DFT results

We ran DFT-PBEsol on Rb3KPo2 in P-4m2 and found that its ε(0) is 6.4.
We ran DFT-r2SCAN on InYAuAg in F-43m (remark: doubtful) and found that its average vF is 8.007 10⁵ m/s.
We ran DFT-HSE06 on MgZnSSe in P-4m2 (+2% (001) biaxial strain) and found that its theoretical smallest valence-to-conduction band gap at the same k-point is 3.154 eV.
We ran DFT-PBEsol on SnSiS4 in I-4 and found that its n∞ (orientational average) is 2.426 and its signed birefringence (nε − nω) is 0.079.
We ran DFT-r2SCAN on InAl4N5 in R-3m (remark: without LO-TO splitting) and found that its highest phonon wavenumber at q = 0 (without LO–TO splitting) is 817 cm-1.
We ran DFT-PBEsol on xenotime-type GdAsO4 (shear strain of +2.25% between the [110] and [001] directions) and found that its max. atomic spin moment ms is 6.880 μ_B, its strain energy is 1.165 meV atom⁻¹ and its σ_shear is 1.233 GPa.
When Cd3HgS4 in Amm2 is calculated with DFT (LDA), the volume per atom is 23.7 Å³ per atom.
When zinc blende SiGe (ε_[110] = -0.5%, uniaxial) is calculated with DFT-r2SCAN, the ρ is 3.939 g/cm³, the average distance from each atom to its closest neighbor is 2.396 Å, the smallest first-neighbour distance of silicon is 2.396 Å, the longest Si–neighbour distance in the first coordination sphere is 2.400 Å and the average lateral strain is 0.091 %.
When NiSn2 in Fm-3m is calculated with optPBE-vdW, the volume per atom is 21.2 Å³ per atom.
When Mg2Ge3S3Se2 in R-3m is calculated with DFT-r2SCAN, the volume per atom is 20.2 Å³ per atom.
We ran AM05 on NaScO2 in P63/mmc and found that its theoretical energy gap is 3.95 eV.
We ran DFT (LDA) on Pt2S2SeTe in Pm and found that its N(E) within ~0.4 eV of EF is 0.274 states/eV per atom.